Simulation summary

amorphous phase of InGaZnO4 (3 K/ps quench), O atom (bonded to 1 In, 1 Ga and 2 Zn; 2.49 Å from the defect) at interstitial H (charge -1; as H on metal; nearest metals Zn at 1.7 Å, In at 2.0 Å, Ga at 2.4 Å, Zn at 3.0 Å and Ga at 3.1 Å)
functional: r²SCAN
remark: such values missed their lab check; a learned potential made the glass; usually not the lowest form at this charge
¹⁷O C_Q: 2.40 MHz
ηQ: 0.36